crystal	space group	system	method	remark	isotropic ⁸⁷Sr hyperfine coupling a [MHz]	axial ⁸⁷Sr hyperfine coupling b (A∥ = a + 2b) [MHz]
ordered Hf$_{0.5}$Zr$_{0.5}$O$_2$	Pc	Sr$_{\mathrm{Hf}}$–Sr$_{\mathrm{Hf}}$ complex, polar orthorhombic phase, Hf and Zr in alternate (001) planes, charge -1, spin 1/2, about C1 symmetry, nucleus: Sr with 8 O at 2.34 to 3.08 Å, part of the defect, 3.51 Å from the atom with the most spin	r2SCAN on HSE06 geometries	this charge is never the stable one; the isotropic part lacks core polarization	-0.16	-0.08
antiferrodistortive SrTiO$_3$	-	Ir$_{\mathrm{Ti}}$ defect, charge 0, spin 1/2, about C1 symmetry, nucleus: Sr with 12 O at 2.65 to 2.87 Å, 3.38 Å from the atom with the most spin	DD-PBE0 on HSE06 geometries	some of the distortion may be the host's own; the isotropic part lacks core polarization	-0.43	-0.15
monoclinic ZrO$_2$	P2$_1$/c	Sr$_{\mathrm{Zr}}$–V$_{\mathrm{O}}$ complex, charge +1, spin 1/2, on the O site with 3 Zr at a mean 2.09 Å, about C1 symmetry, nucleus: Sr with 7 O at 2.29 to 3.01 Å, part of the defect, 4.24 Å from the atom with the most spin	DD-PBE0 on HSE06 geometries	this charge is never the stable one; the isotropic part lacks core polarization	-3.38	-1.71